Calculated properties

When TiGe (space group Pnma) is calculated with DFT (r2SCAN), the highest zone-centre line's slope with pressure is 4.19 cm⁻¹ per GPa, the highest zone-centre line's Grüneisen parameter is 1.92, the highest Raman-active line's slope with pressure is 4.19 cm⁻¹ per GPa, the least Grüneisen parameter of a zone-centre line above 50 cm⁻¹ is 1.31, the bulk modulus under hydrostatic pressure is 138 GPa and the highest vibration at Γ, without the longitudinal shift is 302 cm⁻¹.
We ran DFT (r2SCAN) on Tm15H4O15F11 (space group P3m1) and found that its highest zone-centre line's slope with pressure is 26.28 cm⁻¹ per GPa, its highest zone-centre line's Grüneisen parameter is 3.08, its slope with pressure of the highest Raman-active line is 26.28 cm⁻¹ per GPa, its least Grüneisen parameter of a zone-centre line above 50 cm⁻¹ is 0.49, its bulk modulus under hydrostatic pressure is 132 GPa and its highest vibration at Γ, without the longitudinal shift is 1128 cm⁻¹.
When CaBeGe (space group #187) is calculated with DFT-PBEsol, the highest zone-centre line's slope with pressure is 10.33 cm⁻¹ per GPa, the highest zone-centre line's Grüneisen parameter is 1.41, the highest Raman-active line's slope with pressure is 10.33 cm⁻¹ per GPa, the least Grüneisen parameter of a zone-centre line above 50 cm⁻¹ is 0.86, the bulk modulus under hydrostatic pressure is 61 GPa and the highest vibration at Γ, without the longitudinal shift is 451 cm⁻¹.
We ran DFT (r2SCAN) on Ni₅Ge₃ (space group #193) and found that its highest zone-centre line's slope with pressure is 5.56 cm⁻¹ per GPa, its highest zone-centre line's Grüneisen parameter is 2.39, its highest Raman-active line's slope with pressure is 3.27 cm⁻¹ per GPa, its least Grüneisen parameter of a zone-centre line above 50 cm⁻¹ is -1.35, its bulk modulus under hydrostatic pressure is 145 GPa and its highest vibration at Γ, without the longitudinal shift is 339 cm⁻¹.